## gas-phase dissociative electron attachment e⁻ + 1,2,4,5-C6H2F4 → C6H2F3⁻ (SMILES Fc1[c]cc(F)c(F)c1) + F, parent molecule: 1,2,4,5-tetrafluorobenzene
ωB97M-V//ωB97X-D3(BJ) results
remark: not checked against measurements
thermochemical reaction threshold ΔE(0 K): 3.16 eV

## electron-induced dipolar dissociation of gaseous RuCl(NH2) into RuCl⁺ and NH2⁻
r2SCAN-D4//ωB97X-D3(BJ) results
remark: not checked against measurements
thermochemical reaction threshold ΔE(0 K): 10.71 eV

## the gas-phase dissociative ionization e⁻ + Rh(SiH3)(CO)4 → Rh(SiH3)(CO)3 + CO⁺ + 2 e⁻
B2GP-PLYP-D3(BJ)//ωB97X-D3(BJ) results
remark: not checked against measurements
thermochemical reaction threshold ΔE(0 K): 15.06 eV

## reaction Cr(CO)2(g) + e⁻ → Cr(CO)(g) + CO⁺(g) + 2e⁻
r2SCAN-D4//ωB97X-D3(BJ) results
remark: not checked against measurements
thermochemical reaction threshold ΔE(0 K): 14.85 eV

## the gas-phase dissociative electron attachment e⁻ + Mg(OH)(OEt) → Mg(OH) + OEt⁻
r2SCAN-D4//ωB97X-D3(BJ) results
remark: not checked against measurements
thermochemical reaction threshold ΔE(0 K): 2.24 eV

## gas-phase dissociative ionization e⁻ + GeMe2(tBu) → GeMe(tBu)⁺ + CH3 + 2 e⁻
PBE0-D3(BJ)//ωB97X-D3(BJ) results
remark: not checked against measurements
thermochemical reaction threshold ΔE(0 K): 9.43 eV

## the gas-phase dissociative ionization e⁻ + Hf(NMe2)2(NEtMe) → Hf(NMe2)2⁺ + NEtMe + 2 e⁻
r2SCAN-D4//ωB97X-D3(BJ) results
remark: not checked against measurements
thermochemical reaction threshold ΔE(0 K): 9.33 eV

## the gas-phase dissociative electron attachment e⁻ + CFBrI2 → CFBrI + I⁻
B2GP-PLYP-D3(BJ)//ωB97X-D3(BJ) results
remark: not checked against measurements
thermochemical reaction threshold ΔE(0 K): -1.08 eV

## gas-phase dissociative ionization e⁻ + SiH3(OSiMe3) → SiH3 + OSiMe3⁺ (rearranged) + 2 e⁻
B2GP-PLYP-D3(BJ)//ωB97X-D3(BJ) results
remark: not checked against measurements
thermochemical reaction threshold ΔE(0 K): 11.44 eV

## gas-phase dissociative electron attachment e⁻ + BMeCl2 → BMeCl + Cl⁻
ωB97M-V//ωB97X-D3(BJ) results
remark: not checked against measurements
thermochemical reaction threshold ΔE(0 K): 1.71 eV

## e + CBrI → I + CBr+ + 2e (dissociative ionization, gas phase)
ωB97M-V//ωB97X-D3(BJ) results
thermochemical reaction threshold ΔE(0 K): 10.60 eV

## e + ZrF(NH2) → F + Zr(NH2)+ + 2e (dissociative ionization, gas phase)
r2SCAN-D4//ωB97X-D3(BJ) results
remark: not checked against measurements; a ground state's spin is unsure
thermochemical reaction threshold ΔE(0 K): 12.74 eV

## gas-phase dissociative electron attachment e⁻ + EtOH → CH3CHOH⁻ + H, parent molecule: ethanol
PBE0-D3(BJ)//ωB97X-D3(BJ) results
remark: not checked against measurements
thermochemical reaction threshold ΔE(0 K): 4.30 eV

## AlCl + H⁻ channel of DEA to gaseous AlHCl
CCSD(T)//ωB97X-D3(BJ) results
remark: not checked against measurements
thermochemical reaction threshold ΔE(0 K): 0.76 eV

## formation of the BF⁺/O⁻ ion pair in electron collisions with free BOF molecules
CCSD(T)//ωB97X-D3(BJ) results
remark: not checked against measurements
thermochemical reaction threshold ΔE(0 K): 17.00 eV

## e + ReO(OH) → O + Re(OH)+ + 2e (dissociative ionization, gas phase)
ωB97M-V//ωB97X-D3(BJ) results
remark: not checked against measurements
thermochemical reaction threshold ΔE(0 K): 14.48 eV

## gas-phase dissociative ionization e⁻ + MoO2Cl2(SMe2) → MoO2Cl2⁺ + Me2S + 2 e⁻
r2SCAN-D4//ωB97X-D3(BJ) results
remark: not checked against measurements
thermochemical reaction threshold ΔE(0 K): 11.96 eV

## reaction CH3CCl3(g) + e⁻ → CCl3CH2⁻(g, weakly bound fragment complex) + H(g), parent molecule: 1,1,1-trichloroethane
r2SCAN-D4//ωB97X-D3(BJ) results
remark: not checked against measurements
thermochemical reaction threshold ΔE(0 K): 0.86 eV

## the gas-phase dissociative electron attachment e⁻ + MoOCl(NEtMe) → MoCl(NEtMe)⁻ + O
PBE0-D3(BJ)//ωB97X-D3(BJ) results
remark: not checked against measurements; a ground state's spin is unsure
thermochemical reaction threshold ΔE(0 K): 5.26 eV

## the gas-phase dissociative electron attachment e⁻ + NiCl2(NMe3) → NiCl(NMe3) + Cl⁻
PBE0-D3(BJ)//ωB97X-D3(BJ) results
remark: not checked against measurements
thermochemical reaction threshold ΔE(0 K): -0.04 eV

## e + BH(OH) → H + B(OH)+ + 2e (dissociative ionization, gas phase)
B2GP-PLYP-D3(BJ)//ωB97X-D3(BJ) results
remark: not checked against measurements
thermochemical reaction threshold ΔE(0 K): 11.92 eV

## gas-phase dissociative ionization e⁻ + Ru(C4H6)(CO)2 → Ru(CO)2 + 1,3-C4H6⁺ + 2 e⁻, ligand: butadiene
B2GP-PLYP-D3(BJ)//ωB97X-D3(BJ) results
remark: not checked against measurements
thermochemical reaction threshold ΔE(0 K): 11.60 eV

## process TeCl4(g) + e⁻ → TeCl3(g) + Cl⁺(g) + 2e⁻
r2SCAN-D4//ωB97X-D3(BJ) results
remark: not checked against measurements
thermochemical reaction threshold ΔE(0 K): 15.51 eV

## gas-phase dissociative electron attachment e⁻ + TiCpMe3 → TiMe3⁻ + Cp
PBE0-D3(BJ)//ωB97X-D3(BJ) results
remark: not checked against measurements; a ground state's spin is unsure
thermochemical reaction threshold ΔE(0 K): 3.18 eV

## dissociative electron capture by W(CO)(NO) in the gas phase giving W(CO) + NO⁻
CCSD(T)//ωB97X-D3(BJ) results
remark: not checked against measurements; some of this molecule's thresholds have a large triples correction; spin-contaminated; a ground state's spin is unsure
thermochemical reaction threshold ΔE(0 K): 3.55 eV

## gas-phase dissociative electron attachment e⁻ + PhCHO → C7H5O (SMILES O=[C]c1ccccc1) + H⁻, parent molecule: benzaldehyde
CCSD(T)//ωB97X-D3(BJ) results
remark: not checked against measurements
thermochemical reaction threshold ΔE(0 K): 3.13 eV

## dissociative electron capture by gaseous TeCl3 to give TeCl2⁻ and atomic chlorine
B2GP-PLYP-D3(BJ)//ωB97X-D3(BJ) results
remark: not checked against measurements
thermochemical reaction threshold ΔE(0 K): -1.13 eV

## the gas-phase dissociative ionization e⁻ + Me2SO → CH3SO + CH3⁺ + 2 e⁻, parent molecule: dimethyl sulfoxide
r2SCAN-D4//ωB97X-D3(BJ) results
remark: not checked against measurements
thermochemical reaction threshold ΔE(0 K): 12.14 eV

## formation of the CCl⁺/Br⁻ ion pair in electron collisions with free CClBr molecules
r2SCAN-D4//ωB97X-D3(BJ) results
remark: not checked against measurements
thermochemical reaction threshold ΔE(0 K): 8.49 eV

## process PtCl2(CO)2(g) + e⁻ → PtCl(CO)2(g) + Cl⁺(g) + 2e⁻
B2GP-PLYP-D3(BJ)//ωB97X-D3(BJ) results
remark: not checked against measurements
thermochemical reaction threshold ΔE(0 K): 16.24 eV

## gas-phase dissociative ionization e⁻ + HfMe(NMe2) → Hf(NMe2)⁺ + CH3 + 2 e⁻
PBE0-D3(BJ)//ωB97X-D3(BJ) results
remark: not checked against measurements; the spin-orbit correction may lower a closed shell slightly too much
thermochemical reaction threshold ΔE(0 K): 8.87 eV

## the gas-phase ion-pair formation e⁻ + FeCl(CO)3 → FeCl(CO)2⁻ + CO⁺ + e⁻
PBE0-D3(BJ)//ωB97X-D3(BJ) results
remark: not checked against measurements; the double hybrid and the other functionals disagree; a ground state's spin is unsure
thermochemical reaction threshold ΔE(0 K): 12.66 eV